{"formula": "V2CuLiMg2O8", "sg": "Amm2", "xc": "DFT (LDA)", "remark": "doubtful: it includes the strain energy of another functional's geometry", "MgCuVO4–MgLiVO4 mixing energy (Cmcm endmembers as reference) [meV atom⁻¹]": 0.447}